Computed values

compound, system, theory, remark, result
wurtzite GaN, "F interstitial defect paired with a Mg substitutional on Ga, most favourable atomic arrangement for each defect charge", r²SCAN, not checked against measurements, "lowest eigenvalue of the elastic dipole tensor in charge state 0 (positive for lattice expansion) 11.8 eV; median of the three elastic dipole tensor eigenvalues for the defect with charge 0 (positive when the crystal tends to expand) 13.5 eV; highest principal component of the elastic dipole tensor, P_max (charge state 0, positive for expansion of the host) 20.5 eV"
bixbyite In2O3, "oxygen–indium divacancy, most favourable atomic arrangement for each defect charge", r²SCAN, not checked against measurements, "P_min (q = -1, EF at VBM), lowest principal value of the elastic dipole tensor Pij (P > 0 for expansion) -0.8 eV; elastic dipole P_mid (intermediate eigenvalue, positive for outward expansion of the crystal), charge -1, EF = VBM 5.3 eV; elastic dipole tensor, max. principal value (q = -1, EF at VBM, > 0 for expansion) 6.3 eV"